Simulation summary

Task: estimate the DFT-HSE06 result for the (100) face of cubic Cs2RbBiF6 (cesium rubidium bismuth fluoride) (Fm-3m) (top layer a half-occupied layer of Cs, then F, from the bulk band edges).
Answer: ionization potential 5.65 eV

Q: What does r2SCAN+rVV10 give for a neutral Mo vacancy in ZrMo2O8 (C2/m) (Mo-rich)?
A: The change of net moment is 0.0 μB.